Computed values

Compound & Space group & Theory & Effective volume of the most weakly bound Li atom [Å3] & ΔM$_{tot}$ of the cell on removal of one Li atom [μ_B] \\
\hline
Li6Be3(BO3)4 & P-1 & DFT (r2SCAN) & 2.0 & 0.99 \\